compound & case & method & remark & result \\
\hline
amorphous InGaZnO4 of low density (5.24 g/cm³) & Zn atom (bonded to 4 O at 1.89 to 2.10 Å), defect-free, quenched sample 3 & r²SCAN with semicore states & such values missed their lab check; a learned potential made the glass & quadrupole coupling C_Q of ⁶⁷Zn 24.7 MHz \\
amorphous In-Zn-O with In:Zn = 1:3 & Zn atom (bonded to 4 O; 3.62 Å from the defect) at an O vacancy holding two H (charge 0; as two H on metals; the missing O was bonded to 3 In and 1 Zn; nearest metals In at 2.1 Å, Zn at 2.1 Å, In at 2.2 Å, In at 2.6 Å and Zn at 2.9 Å) & HSE06 on r²SCAN geometries & such values missed their lab check; a learned potential made the glass & quadrupole coupling C_Q of ⁶⁷Zn -18.9 MHz \\
amorphous In-Ga-Zn oxide (In:Ga:Zn = 1:1:4) & Zn atom (bonded to 3 O and 1 H; to 4 O without the defect; 1.72 Å from the defect) at an O vacancy holding one H (charge -1; as H on metal; the missing O was bonded to 2 Ga and 1 Zn; nearest metals Ga at 1.8 Å, Zn at 1.9 Å, Ga at 2.7 Å, Ga at 3.1 Å and Ga at 3.4 Å) & HSE06 on r²SCAN geometries & such values missed their lab check; a learned potential made the glass; it may ionize in a larger cell; metals trap two of the electrons, and in HSE06 such forms are almost never as stable as charge +1 & quadrupole coupling C_Q of ⁶⁷Zn 20.5 MHz \\
amorphous phase of In-Ga-Zn-O with 3:1:1 cation stoichiometry & Zn atom (bonded to 4 O; 2.77 Å from the defect) at an O vacancy holding one H (charge -1; as H on metal; the missing O was bonded to 2 In and 2 Zn; nearest metals Ga at 1.6 Å, In at 1.6 Å, Zn at 2.1 Å, Ga at 3.2 Å and Zn at 3.4 Å) & r2SCAN & such values missed their lab check; a learned potential made the glass; it may ionize in a larger cell; metals trap two of the electrons, and in HSE06 such forms are almost never as stable as charge +1 & quadrupole coupling C_Q of ⁶⁷Zn 31.0 MHz; field-gradient asymmetry η 0.87 \\
amorphous In-Zn-O with In:Zn = 1:2 & Zn atom (bonded to 4 O; 3.77 Å from the defect) at an O vacancy holding two H (charge 0; as two H on metals; the missing O was bonded to 4 In; nearest metals In at 2.3 Å, In at 2.6 Å, In at 2.6 Å, In at 2.8 Å and Zn at 3.0 Å) & LAK on r²SCAN geometries & such values missed their lab check; a learned potential made the glass & quadrupole coupling C_Q of ⁶⁷Zn -12.6 MHz \\
amorphous phase of In-Ga-Zn-O with 3:1:2 cation stoichiometry & Zn atom (bonded to 5 O; to 4 O without the defect; 2.76 Å from the defect) at an O vacancy (charge +2; the missing O was bonded to 3 In and 1 Zn; nearest metals In at 2.4 Å, In at 2.5 Å, In at 2.6 Å, Zn at 2.8 Å and In at 3.5 Å) & LAK on r²SCAN geometries & such values missed their lab check; a learned potential made the glass & quadrupole coupling C_Q of ⁶⁷Zn -21.9 MHz \\
amorphous In-Ga-Zn oxide (In:Ga:Zn = 1:3:6) & Zn atom (bonded to 4 O; 3.21 Å from the defect) at an O vacancy (charge 0; the missing O was bonded to 1 In and 2 Zn; nearest metals Zn at 1.6 Å, Zn at 1.7 Å, In at 1.9 Å, Zn at 3.0 Å and Zn at 3.0 Å) & LAK on r²SCAN geometries & such values missed their lab check; a learned potential made the glass; the sign means little, as η is near 1 & quadrupole coupling C_Q of ⁶⁷Zn 20.4 MHz \\
amorphous phase of In-Ga-Zn-O with 1:1:2 cation stoichiometry & Zn atom (bonded to 4 O; 2.64 Å from the defect) at interstitial H (charge -1; as a hydroxyl; nearest metals Zn at 2.5 Å, In at 2.6 Å, Zn at 2.6 Å, Zn at 2.9 Å and Zn at 3.0 Å) & HSE06 on r²SCAN geometries & such values missed their lab check; a learned potential made the glass; it may ionize in a larger cell; metals trap two of the electrons, and in HSE06 such forms are almost never as stable as charge +1; includes a lasting rearrangement of the glass & quadrupole coupling C_Q of ⁶⁷Zn 28.5 MHz \\
amorphous Ga-Zn oxide (Ga:Zn = 1:5) & Zn atom (bonded to 4 O; 2.57 Å from the defect) at interstitial H (charge -1; as a hydroxyl; nearest metals Zn at 2.5 Å, Zn at 2.6 Å, Zn at 2.7 Å, Zn at 3.0 Å and Zn at 3.0 Å) & HSE06 on r²SCAN geometries & such values missed their lab check; a learned potential made the glass; it may ionize in a larger cell; metals trap two of the electrons, and in HSE06 such forms are almost never as stable as charge +1 & quadrupole coupling C_Q of ⁶⁷Zn 22.5 MHz \\
amorphous phase of In-Ga-Zn-O with 5:1:6 cation stoichiometry & Zn atom (bonded to 5 O; to 4 O without the defect; 2.45 Å from the defect) at interstitial H (charge -1; as a hydroxyl; nearest metals Zn at 2.4 Å, Zn at 2.5 Å, Zn at 2.5 Å, Ga at 2.7 Å and In at 2.8 Å) & LAK on r²SCAN geometries & such values missed their lab check; a learned potential made the glass; it may ionize in a larger cell; metals trap two of the electrons, and in HSE06 such forms are almost never as stable as charge +1; includes a lasting rearrangement of the glass & quadrupole coupling C_Q of ⁶⁷Zn 6.3 MHz \\
amorphous phase of In-Ga-Zn-O with 2:1:2 cation stoichiometry & Zn atom (bonded to 4 O; 3.26 Å from the defect) at an O vacancy (charge +2; the missing O was bonded to 1 Ga and 3 Zn; nearest metals Ga at 2.1 Å, Zn at 2.2 Å, Zn at 2.3 Å, Zn at 2.7 Å and Zn at 3.2 Å) & r2SCAN & such values missed their lab check; a learned potential made the glass; includes a lasting rearrangement of the glass & quadrupole coupling C_Q of ⁶⁷Zn 23.6 MHz; field-gradient asymmetry η 0.51 \\
amorphous In-Zn-O with In:Zn = 1:1 & Zn atom (bonded to 4 O at 1.93 to 2.06 Å), pristine, quenched model 4 & r2SCAN & such values missed their lab check; a learned potential made the glass & quadrupole coupling C_Q of ⁶⁷Zn 25.4 MHz; field-gradient asymmetry η 0.42 \\
amorphous In-Ga-Zn oxide (In:Ga:Zn = 2:1:1) & Zn atom (bonded to 4 O; 3.66 Å from the defect) at an O vacancy (charge +2; the missing O was bonded to 1 In, 1 Ga and 2 Zn; nearest metals Zn at 1.9 Å, Ga at 2.0 Å, In at 2.0 Å, Zn at 2.7 Å and Zn at 3.7 Å) & r2SCAN & such values missed their lab check; a learned potential made the glass; includes a lasting rearrangement of the glass & quadrupole coupling C_Q of ⁶⁷Zn 32.0 MHz; field-gradient asymmetry η 0.58 \\
amorphous phase of In-Ga-Zn-O with 1:2:1 cation stoichiometry & Zn atom (bonded to 4 O; 2.75 Å from the defect) at an O vacancy (charge 0; the missing O was bonded to 3 Ga; nearest metals Ga at 1.6 Å, Ga at 1.8 Å, Ga at 2.4 Å, Zn at 2.7 Å and Ga at 3.5 Å) & r2SCAN & such values missed their lab check; a learned potential made the glass & quadrupole coupling C_Q of ⁶⁷Zn 32.8 MHz; field-gradient asymmetry η 0.60 \\
amorphous phase of In-Ga-Zn-O with 4:2:3 cation stoichiometry & Zn atom (bonded to 4 O; 2.38 Å from the defect) at interstitial H (charge -1; as H on metal; nearest metals In at 1.8 Å, In at 2.2 Å, Zn at 2.4 Å, In at 2.5 Å and In at 3.1 Å) & HSE06 on r²SCAN geometries & such values missed their lab check; a learned potential made the glass; usually not the lowest form at this charge; the sign means little, as η is near 1 & quadrupole coupling C_Q of ⁶⁷Zn -21.0 MHz \\
amorphous phase of In-Ga-Zn-O with 1:3:2 cation stoichiometry & Zn atom (bonded to 4 O at 1.91 to 2.03 Å), pristine, quenched model 7 & LAK on r²SCAN geometries & such values missed their lab check; a learned potential made the glass & quadrupole coupling C_Q of ⁶⁷Zn -15.7 MHz \\
amorphous Ga-Zn-O with Ga:Zn = 2:1 & Zn atom (bonded to 4 O; 3.00 Å from the defect) at an O vacancy (charge +2; the missing O was bonded to 3 Ga; nearest metals Ga at 2.4 Å, Ga at 2.5 Å, Ga at 2.6 Å, Ga at 2.8 Å and Zn at 3.0 Å) & LAK on r²SCAN geometries & such values missed their lab check; a learned potential made the glass; includes a lasting rearrangement of the glass & quadrupole coupling C_Q of ⁶⁷Zn -18.7 MHz \\